compound; symmetry; case; experiment; method; remark; formation energy [eV/atom]
Ti2CN; Pmmn; -; -; SevenNet-0 (machine-learned potential); -; -1.4
tetragonal SrCaMo2O8; I-4; -; -; r2SCAN; doubtful: it includes the strain energy of another functional's geometry; -2.8
monoclinic Y4O3S3; Pm; -; -; RPBE; doubtful: it includes the strain energy of another functional's geometry; -2.7
rhombohedral ordered AlP0.5As0.5; R3m; -; -; RPBE; doubtful: it includes the strain energy of another functional's geometry; -0.5
MoPBr; P63mc; -; -; LDA; -; -0.4
monoclinic ordered HfSe0.75S1.25; Cm; -; -; PET-OMat-S (machine-learned potential); doubtful: it includes the strain energy of another functional's geometry; -1.5
monoclinic NbMoS4; C2/m; nanosheet, 1 layer; -; PBE+D3(BJ); -; -1.0
hexagonal HfN; P6_3/mmc; -; HfN (B1, Fm-3m): formation enthalpy -88.2 kcal/mol (298 K); vdW-DF2; doubtful: it includes the strain energy of another functional's geometry; -1.8
CdMgZn2Te4; Pm; -; -; PET-OMAD-S (machine-learned potential); -; -0.5
rhombohedral ordered In0.5Ga0.5S; R3m; nanosheet, 1 layer; -; SCAN; doubtful: it includes the strain energy of another functional's geometry; -0.7
alpha-V2O5; Pmmn; -; formation enthalpy -373 kcal/mol (298 K); PBE+D3(BJ); -; -2.2
monoclinic Li3Al2GaO6; C2/m; -; -; PBE; -; -2.4